Crystal  Functional  Shortest Cu–Cu interatomic distance [Å]
Σ9 (110) twist grain boundary in fcc Cu  r2SCAN meta-GGA  2.25